Computed values

| compound | case | functional | remark | result |
|---|---|---|---|---|
| a single Au adatom at an A step (with a square microfacet) of Zn(0001) | - | RPBE | the same calculation in r2SCAN+rVV10 missed its lab check on metal adatoms | adsorption energy at the step's foot, from the free atom (negative if bound) -2.784 eV |
| zinc-blende SiGe | P atom occupying a Si lattice site complexed with a Si vacancy, ordered-alloy cell, N↑ − N↓ equivalent to 0 μB with defect charge +1 and 1 μB with defect charge 0 | r2SCAN | the same atoms are lower as another defect; the spin is unsure; such barriers missed their lab check, and real ones can be far lower | Marcus capture barrier (electron capture at charge +1) 2.08 eV; classical capture barrier from the configuration-coordinate curves (hole capture at charge 0) 0.00 eV; Marcus capture barrier (hole capture at charge 0) 0.00 eV |
| thermal ALD of TiSi from the titanium precursor Ti(N(CH3)2)4 and the co-reactant SiH3CH3 on Si-terminated TiSi(210) (axes b < c < a) | doses: 10 Pa for 2 s then 100 Pa for 10 s, with 5 s purges | a mean-field microkinetic model on optB88-vdW//rev-vdW-DF2 (worse than guessing on published processes) | this model missed its lab check; growth from the precursor alone may be false; the model has no sink for the precursor's carbon, so any that stays limits growth; saturation is unsure, as dense layers rebuild the surface; no growth of TiSi, with solid C favoured; that may be false, as this functional puts deposition too far uphill; the precursor alone deposits more if its residues can form a compound | net Si growth per cycle (300 °C) 0.00 atoms/nm²; net Ti growth per cycle (300 °C) 0.00 atoms/nm²; net Si growth per cycle (400 °C) 0.00 atoms/nm²; net Ti growth per cycle (400 °C) 0.00 atoms/nm² |
| bond scission of adsorbed CCHCHCC that gives CHCC* and CHC* on the Si-terminated (110) surface of Mo5Si3 | - | harmonic transition-state theory on r²SCAN+rVV10//rev-vdW-DF2 | the same calculation in rev-vdW-DF2 missed its lab check on barriers | log10 of the forward rate constant in s⁻¹ (200 °C) -6.9; log10 of the forward rate constant in s⁻¹ (300 °C) -3.4; log10 of the forward rate constant in s⁻¹ (400 °C) -0.9; log10 of the backward rate constant in s⁻¹ (300 °C, per site at unit coverages) 1.3 |